DFT results

formula; space group; method; result
Na4Be(NH2)6; Fdd2; DFT (r2SCAN); "shortest N–H bond length 1.02 angstrom; shortest Be–N bond length 1.74 angstrom; shortest Na–N bond length 2.38 angstrom"
Ti2Cu2GeSiAs2; P-4m2; DFT (r2SCAN); "shortest Cu–As bond length 2.50 angstrom; shortest Ge–Si bond length 2.52 angstrom; shortest Ti–As bond length 2.67 angstrom"
YIrSb; P-62m; DFT (r2SCAN); "shortest Ir–Sb bond length 2.75 angstrom; shortest Y–Ir bond length 2.95 angstrom"
ZnTcF₆; P-31c; DFT (r2SCAN); "shortest Tc–F bond length 1.94 angstrom; shortest Zn–F bond length 2.02 angstrom"
C₁₆H₁₁NO₂; P-1; r2SCAN+rVV10; "shortest H–N bond length 1.02 angstrom; shortest C–H bond length 1.08 angstrom; shortest C–O bond length 1.22 angstrom; shortest C–N bond length 1.34 angstrom; first-neighbor distance r(C–C) 1.38 angstrom"
C₃H₆N₂O₄; P2₁/c; r2SCAN+rVV10; "shortest H–N bond length 1.03 angstrom; shortest C–H bond length 1.09 angstrom; shortest C–O bond length 1.21 angstrom; shortest O–N bond length 1.22 angstrom"
Y12Zn6Sn; Im-3; DFT (r2SCAN); "first-neighbor distance r(Zn–Zn) 2.44 angstrom; shortest Y–Zn bond length 2.79 angstrom; shortest Y–Sn bond length 3.52 angstrom"
RbTl₂NbO₄; Pmn2₁; r2SCAN+rVV10; "shortest Nb–O bond length 1.84 angstrom; shortest Tl–O bond length 2.40 angstrom; shortest Rb–O bond length 2.75 angstrom"
BaPd₄CuSb₂; R-3m; DFT (r2SCAN); "shortest Pd–Cu bond length 2.50 angstrom; shortest Pd–Sb bond length 2.62 angstrom; shortest Ba–Pd bond length 3.45 angstrom"
Sc₆PdGa₃; P2₁/m; DFT (r2SCAN); "shortest Sc–Pd bond length 2.72 angstrom; shortest Sc–Ga bond length 2.75 angstrom; first-neighbor distance r(Sc–Sc) 2.98 angstrom"
Bi2CoTiO6; P21/c; r2SCAN+U; "shortest Ti–O bond length 1.98 angstrom; shortest Co–O bond length 2.10 angstrom; shortest Bi–O bond length 2.26 angstrom"
Ba2PdAu3; Pmm2; DFT (r2SCAN); "shortest Pd–Au bond length 2.70 angstrom; first-neighbor distance r(Au–Au) 2.79 angstrom; shortest Ba–Au bond length 3.40 angstrom; shortest Ba–Pd bond length 3.41 angstrom"
Er11In6Ge4; I4/mmm; DFT (r2SCAN); "shortest Er–Ge bond length 2.78 angstrom; first-neighbor distance r(In–In) 2.92 angstrom; shortest Er–In bond length 3.04 angstrom"
Ca4NF5; Immm; DFT (r2SCAN); "shortest Ca–F bond length 2.29 angstrom; shortest Ca–N bond length 2.38 angstrom"
Ac₄Ti₄O₁₁; Pm; r2SCAN+U; "shortest Ti–O bond length 1.97 angstrom; shortest Ac–O bond length 2.52 angstrom"
Zr₆Fe₂Zn; Immm; DFT (r2SCAN); "first-neighbor distance r(Fe–Fe) 2.34 angstrom; shortest Zr–Fe bond length 2.53 angstrom; shortest Zr–Zn bond length 2.84 angstrom"
Ni₂Pd₆Zn; Fmmm; DFT (r2SCAN); "shortest Ni–Pd bond length 2.57 angstrom; shortest Pd–Zn bond length 2.59 angstrom"
Ru₅InSi₄; P4/mmm; DFT (r2SCAN); "shortest Ru–Si bond length 2.44 angstrom; shortest Ru–In bond length 2.86 angstrom"
SrPtZn₂; R-3m; DFT (r2SCAN); "shortest Pt–Zn bond length 2.56 angstrom; shortest Sr–Zn bond length 3.16 angstrom"
C₁₂H₁₆ClN; P2₁; r2SCAN+rVV10; "shortest H–N bond length 1.05 angstrom; shortest C–H bond length 1.07 angstrom; first-neighbor distance r(C–C) 1.20 angstrom; shortest H–Cl bond length 2.03 angstrom"
TlCu₂TcCl₈; P-1; r2SCAN+U+rVV10; "shortest Cu–Cl bond length 2.22 angstrom; shortest Tc–Cl bond length 2.33 angstrom; shortest Tl–Cl bond length 3.12 angstrom"
TiPd₄; I4/m; DFT (r2SCAN); shortest Ti–Pd bond length 2.74 angstrom
Sr₃CaAs₂N; Immm; r2SCAN+rVV10; "shortest Ca–N bond length 2.37 angstrom; shortest Sr–N bond length 2.41 angstrom; shortest Sr–As bond length 3.16 angstrom"
Th2CoNi; P21/m; DFT (r2SCAN); "shortest Th–Co bond length 2.75 angstrom; shortest Th–Ni bond length 2.83 angstrom"